Simulation summary

Q: What does GGA-PBEsol give for PtIn2 (I4/mcm) (lattice fixed to that of RhIn2)?
A: The basal-plane resistivity due to electron-phonon scattering at room temperature is 15.38 μΩ-cm, the phonon resistivity ρph parallel to c at room temperature is 26.42 μΩ-cm, the EPC constant λ is 0.877 and the average distance an electron travels between collisions at room temperature is 7.283 nm.

Task: estimate the GGA-PBEsol result for Ti6InSb2 (P-62m) (remark: doubtful).
Answer: basal-plane resistivity due to electron-phonon scattering at room temperature 143.0 μΩ-cm, phonon resistivity ρph parallel to c at room temperature 32.89 μΩ-cm, EPC constant λ 0.218 and average distance an electron travels between collisions at room temperature 4.901 nm

Q: What does GGA-PBEsol give for CoNi2Si6 (P-3m1)?
A: The basal-plane resistivity due to electron-phonon scattering at room temperature is 7.133 μΩ-cm, the phonon resistivity ρph parallel to c at room temperature is 8.609 μΩ-cm, the EPC constant λ is 0.175 and the average distance an electron travels between collisions at room temperature is 27.48 nm.

Task: estimate the r²SCAN result for NbNiSi (I4/mmm).
Answer: basal-plane resistivity due to electron-phonon scattering at room temperature 34.31 μΩ-cm, phonon resistivity ρph parallel to c at room temperature 20.19 μΩ-cm, EPC constant λ 0.249 and average distance an electron travels between collisions at room temperature 5.874 nm

Task: estimate the r²SCAN result for LaNiZnAl (R3m).
Answer: basal-plane resistivity due to electron-phonon scattering at room temperature 50.15 μΩ-cm, phonon resistivity ρph parallel to c at room temperature 158.0 μΩ-cm, EPC constant λ 1.072 and average distance an electron travels between collisions at room temperature 3.328 nm

Task: estimate the r²SCAN result for Ta4WMo (P4/mmm).
Answer: basal-plane resistivity due to electron-phonon scattering at room temperature 10.82 μΩ-cm, phonon resistivity ρph parallel to c at room temperature 21.87 μΩ-cm, EPC constant λ 0.736 and average distance an electron travels between collisions at room temperature 6.467 nm

Task: estimate the GGA-PBEsol result for TiNbPt6 (P4/mmm) (lattice fixed to that of TiNbRu6).
Answer: basal-plane resistivity due to electron-phonon scattering at room temperature 31.70 μΩ-cm, phonon resistivity ρph parallel to c at room temperature 41.46 μΩ-cm, EPC constant λ 0.335 and average distance an electron travels between collisions at room temperature 4.511 nm

Task: estimate the r²SCAN result for Co2AlGe2 (P-3m1) (on the lattice of Co2AlSi2).
Answer: basal-plane resistivity due to electron-phonon scattering at room temperature 7.972 μΩ-cm, phonon resistivity ρph parallel to c at room temperature 11.40 μΩ-cm, EPC constant λ 0.170 and average distance an electron travels between collisions at room temperature 17.66 nm

Task: estimate the GGA-PBEsol result for TaAgAl (I4mm) (lattice fixed to that of TaPtAl).
Answer: basal-plane resistivity due to electron-phonon scattering at room temperature 19.94 μΩ-cm, phonon resistivity ρph parallel to c at room temperature 63.60 μΩ-cm, EPC constant λ 0.475 and average distance an electron travels between collisions at room temperature 7.159 nm

Task: estimate the GGA-PBEsol result for rock-salt TiN (Fm-3m) (+1.2% biaxial strain in the (111) plane).
Answer: basal-plane resistivity due to electron-phonon scattering at room temperature 15.64 μΩ-cm, phonon resistivity ρph parallel to c at room temperature 14.87 μΩ-cm, EPC constant λ 0.701 and average distance an electron travels between collisions at room temperature 4.041 nm
Measurements on unstrained TiN (Fm-3m) find a resistivity of 21.7 μΩ cm (bulk).

Q: What does GGA-PBEsol give for Ta2GeSi3 (P4/nmm) (lattice fixed to that of W2GeSi3)?
A: The basal-plane resistivity due to electron-phonon scattering at room temperature is 7.917 μΩ-cm, the phonon resistivity ρph parallel to c at room temperature is 10.08 μΩ-cm, the EPC constant λ is 0.250 and the average distance an electron travels between collisions at room temperature is 15.34 nm.
When unstrained TaGe0.5Si1.5 (alloy, P6222) is measured, the resistivity is 73 μΩ cm (298 K).

Q: What does GGA-PBEsol give for ScNiZn4 (P-6m2) (on the lattice of YNiZn4)?
A: The basal-plane resistivity due to electron-phonon scattering at room temperature is 58.71 μΩ-cm, the phonon resistivity ρph parallel to c at room temperature is 34.29 μΩ-cm, the EPC constant λ is 0.850 and the average distance an electron travels between collisions at room temperature is 3.153 nm.

Q: What does GGA-PBEsol give for W3N2 (R-3c)?
A: The basal-plane resistivity due to electron-phonon scattering at room temperature is 65.64 μΩ-cm, the phonon resistivity ρph parallel to c at room temperature is 103.7 μΩ-cm, the EPC constant λ is 1.228 and the average distance an electron travels between collisions at room temperature is 1.994 nm.

Q: What does r²SCAN give for TaNbN (P-3m1)?
A: The basal-plane resistivity due to electron-phonon scattering at room temperature is 22.22 μΩ-cm, the phonon resistivity ρph parallel to c at room temperature is 14.62 μΩ-cm, the EPC constant λ is 0.591 and the average distance an electron travels between collisions at room temperature is 5.653 nm.

Q: What does r²SCAN give for TaPt2Ni (I-4m2)?
A: The basal-plane resistivity due to electron-phonon scattering at room temperature is 12.49 μΩ-cm, the phonon resistivity ρph parallel to c at room temperature is 10.46 μΩ-cm, the EPC constant λ is 0.192 and the average distance an electron travels between collisions at room temperature is 14.01 nm.

Task: estimate the r²SCAN result for ScPdIn2 (P4/mmm).
Answer: basal-plane resistivity due to electron-phonon scattering at room temperature 27.16 μΩ-cm, phonon resistivity ρph parallel to c at room temperature 19.81 μΩ-cm, EPC constant λ 0.329 and average distance an electron travels between collisions at room temperature 5.328 nm